SiO2 film on the Si(001) substrate in model 4, Si atom (bonded to 3 Si at 2.33 to 2.36 Å; 0.0 Å from the defect's centre; 1.1 Å into the Si from the interface) at a Si dangling bond (backed by three Si, a centre of the Pb family) (charge -1; 1.1 Å into the Si from the interface) in a stack | r2SCAN ΔSCF on HSE06 geometries (remark: atoms' shifts narrowly missed their lab check; one small model of the interface; the frozen core made Si's shifts 12% too large in test molecules) | ΔE_B(Si 2p) referenced to the mean E_B inside the Si without the defect: -1.54 eV
diamond cubic Si, Ge–O defect pair (Ge(Si)–O(i)), charge 0, atom: Si with 1 O at 1.61 Å, 2 Si at 2.32 Å and 1 Ge at 2.37 Å, 1.6 Å from the defect | PBEsol ΔSCF on r2SCAN geometries (remark: such values missed their lab check; one k-point can split like atoms by about 0.3 eV; the frozen core may make Si's shifts 10 to 20% too large) | Si 2p core-level shift relative to the perfect crystal: 0.52 eV